PBE gives monoclinic BiNbO4 (P2/c) a separation of the closest pair of atoms of 1.889 Å.
PBEsol+D3(BJ) gives a sheet of MgZnBrCl3 an electron affinity (EA) of 3.12 eV.
HSEsol predicts that trigonal Sc2InAlN4 (11-20) (P3m1) (5.2 Å slab) has a theoretical min. direct gap of 2.191 eV.
r²SCAN+D3(BJ) gives a neutral Ag vacancy defect (site 1 of 3) in monoclinic Au3Ag3In2 (P2) (supercell size: 32 atoms) a density of states N(E) averaged over approximately EF ± 0.4 eV of 0.278 states/eV per atom.
PET-OMAD-S+D3(BJ) (machine-learned potential) predicts that a freestanding sheet of monoclinic Hf3ZrSe8 (P2/m) (layer count 1) has a cleavage energy of 0.72 J/m^2.
MACE-MPA-0+D3(BJ) (machine-learned potential) predicts that a freestanding sheet of rhombohedral Ga2SeS (R3m) (3L) has a cleavage energy of 0.33 J/m^2.
LDA predicts that orthorhombic Mo2WVS8 (Pmm2) (remark: doubtful: it includes the strain energy of another functional's geometry) has a ΔH_mix relative to W3VS8 (Pmm2) and Mo3VS8 (Pmm2) of -0.454 meV per atom.
PBEsol predicts that substitutional Zr on the Sc site in CsCl-type ScAl (1 of 16 replaced) has a density of states N(E) averaged over approximately EF ± 0.4 eV of 0.516 states/eV per atom.